Calculated properties

At the LAK level, SrCa<sub>3</sub>S<sub>4</sub> (#166) shows a ΔE<sub>f</sub> of -2.47 eV/atom.
According to MACE-MPA-0+D3(BJ) (machine-learned potential), NaBe<sub>4</sub>As<sub>3</sub> (#123) has a ΔE<sub>f</sub> of -0.16 eV/atom.
At the PET-MAD-S 1.6 (machine-learned potential) level, CsHgInCl<sub>6</sub> (#149) shows a ΔE<sub>f</sub> of -1.42 eV/atom.
At the r2SCAN level, CsRbCd<sub>2</sub>Sb<sub>2</sub> (#99) shows a ΔE<sub>f</sub> of -0.52 eV/atom.
According to r²SCAN+D3(BJ), Ca<sub>4</sub>AsSe<sub>2</sub>Cl (#139) has a ΔE<sub>f</sub> of -2.18 eV/atom.
At the MACE-MPA-0 (machine-learned potential) level, IrRu (#59) shows a ΔE<sub>f</sub> of -0.01 eV/atom.
According to rSCAN, CaCu (R-3m) has a ΔE<sub>f</sub> of -0.10 eV/atom.
According to r2SCAN, LiTiTe<sub>2</sub> (#164) has a ΔE<sub>f</sub> of -0.99 eV/atom.
According to r2SCAN, Al7P2As3Sb2 (R3m) has a ΔE<sub>f</sub> of -0.51 eV/atom.
According to SevenNet-0 (machine-learned potential), Mg<sub>2</sub>RuIn<sub>3</sub> (#166) (remark: doubtful: it relaxed to a cell whose proportions differ from the given one's by over 8%) has a ΔE<sub>f</sub> of -0.07 eV/atom.
According to r2SCAN, ZnHg<sub>3</sub>S<sub>3</sub>Se (#160) has a ΔE<sub>f</sub> of -0.38 eV/atom.
According to RPA@r²SCAN, ZrAu2Al (Fm-3m) has a ΔE<sub>f</sub> of -0.54 eV/atom.
According to OFR2, RuCo<sub>3</sub>Al<sub>4</sub> (#123) has a ΔE<sub>f</sub> of -0.61 eV/atom.
According to WC, Zn2PtAg (P4/mmm) has a ΔE<sub>f</sub> of -0.39 eV/atom.
According to r²SCAN+D3(BJ), Cs<sub>2</sub>TaOCl<sub>5</sub> (#107) has a ΔE<sub>f</sub> of -2.23 eV/atom.
At the LDA level, CsKAu<sub>2</sub>F<sub>8</sub> (#44) (remark: doubtful: it includes the strain energy of another functional's geometry) shows a ΔE<sub>f</sub> of -1.91 eV/atom.
At the PBEsol level, Y6AlCr2N3 (C2/m) (remark: not the ground state) shows a ΔE<sub>f</sub> of -0.64 eV/atom.
According to optB88-vdW, Al<sub>2</sub>Se<sub>5</sub> (#12) has a ΔE<sub>f</sub> of -0.64 eV/atom.
At the MS0 level, MgAgZn<sub>2</sub>Se<sub>4</sub> (#121) (remark: doubtful: it includes the strain energy of another functional's geometry) shows a ΔE<sub>f</sub> of -0.61 eV/atom.
At the PET-OMAD-S (machine-learned potential) level, TiMo<sub>2</sub>TaSi<sub>4</sub> (#25) shows a ΔE<sub>f</sub> of -0.40 eV/atom.
At the r2SCAN level, Hg<sub>2</sub>Zn<sub>2</sub>SeS<sub>3</sub> (#5) shows a ΔE<sub>f</sub> of -0.59 eV/atom.
At the SevenNet-l3i5+D3(BJ) (machine-learned potential) level, In6Te3Se2S (P1) shows a ΔE<sub>f</sub> of -0.38 eV/atom.
According to PBEsol, HgSc4As4S (R3m, No. 160) has a ΔE<sub>f</sub> of -0.73 eV/atom.
At the PET-OMat-S+D3(BJ) (machine-learned potential) level, Sr<sub>3</sub>Se<sub>2</sub>Te (#164) shows a ΔE<sub>f</sub> of -1.99 eV/atom.
According to PET-OMat-S (machine-learned potential), HfNbN<sub>2</sub> (#59) has a ΔE<sub>f</sub> of -1.40 eV/atom.
According to r2SCAN, MgAgP (#129) has a ΔE<sub>f</sub> of -0.34 eV/atom.
At the HSE06 level, MnPtBr6 (R-3) shows a ΔE<sub>f</sub> of -0.67 eV/atom.
At the r2SCAN level, PbHgS<sub>2</sub> (#26) shows a ΔE<sub>f</sub> of -0.37 eV/atom.
At the rVV10 level, BiSeCl (P21/m) shows a ΔE<sub>f</sub> of -0.74 eV/atom.
At the OFR2 level, Mg<sub>2</sub>Sc<sub>2</sub>N<sub>2</sub>SO (#139) shows a ΔE<sub>f</sub> of -1.90 eV/atom.
At the PBEsol level, BaPdAlSi2 (I4mm, No. 107) shows a ΔE<sub>f</sub> of -0.54 eV/atom.
At the r2SCAN level, Ag<sub>2</sub>In<sub>2</sub>Se<sub>3</sub>S (#6) shows a ΔE<sub>f</sub> of -0.48 eV/atom.